SrCuMnSe3 in P2_1/m, (010) slab, 5.9 Å thick film by HISS => computed band gap 0.00 eV
Y2Cu3InGa4 in P-4m2, neutral Cu_i defect, 30 atoms/cell by HSE => electronic DOS in a window of about ±0.4 eV centered on the Fermi energy 0.274 states/eV per atom
RuIrCuAl in P4mm, Pd_Cu defect, substitution level 1/8 by GGA-PBEsol => electronic DOS in a window of about ±0.4 eV centered on the Fermi energy 0.697 states/eV per atom
MgAg2GeO4 in I-4 by r²SCAN => computed maximum bandgap in the neighbourhood of the Fermi energy 0.819 eV, computed ε(lowest unoccupied) − ε(highest occupied) 0.819 eV
Sc2HfFe9 in R-3m, neutral V_Fe defect (site 2 of 3), 36-atom host supercell, chemical potentials taken from the elemental phases by optPBE-vdW (remark: doubtful: it includes the strain energy of another functional's geometry) => E_form 1.31 eV
NbW7 in P4/mmm, Cr_Nb defect, substitution level 1/4 by TM => electronic DOS in a window of about ±0.4 eV centered on the Fermi energy 0.426 states/eV per atom
Sr4Zn in Pm-3m, Ga_Zn defect, substitution level 1/8 by r²SCAN => energy of substitution -0.52 eV
Ru2NiCuAl4 in I4mm, (100) surface, 8.0 Å film by GGA-PBEsol => electron work function 4.92 eV